DFT results

1. Ru(0001) with a terrace F coverage of 4.0 nm⁻², etch step *RuO + *F → RuOF(g) (the Ru is an adatom, and takes F from the terrace), cell area 1.01 nm²: rev-vdW-DF2//r²SCAN+rVV10 (remark: not checked against measurements; a higher saddle may lie on the way; its electronic state is in doubt; the open-shell product is less sure) E$_{a}$,overall (largest rise from any state to a later one, incl. desorption) 4.53 eV
2. Cl-terminated Si(100)-(2×1) (one Cl per dimer atom), etch step (*Si)2(*SiCl)Si• + CF3I(g) → (*Si)2(*SiCl)SiI + CF3(g) (the dangling bond taking I from CF3I), in-plane cell area of 1.18 nm²: HSE06-D3(BJ)//r²SCAN+rVV10 with a ωB97M-V cluster correction (remark: r2SCAN+rVV10 missed its lab check on barriers; no saddle was found; semilocal DFT tends to lower or remove radicals' barriers) effective activation energy E$_{a}$,eff (largest rise from any state to any subsequent state, desorption included) 0.10 eV